Ba₂GaNbO₆ in #164; r²SCANh; computed energy band gap: 4.42 eV